Simulation summary

We ran PBE on CuZr (Cm) (remark: doubtful) and found that its cell length c is 5.451 angstrom.

We ran PBEsol on Ge2HfTiO6 (I4mm) (remark: doubtful) and found that its cell length c is 8.662 angstrom.